Computed values

| compound | symmetry | functional | theoretical energy gap [eV] |
|---|---|---|---|
| Mg₂LaNi₉ | R-3m, no. 166 | TASK | 0.00 |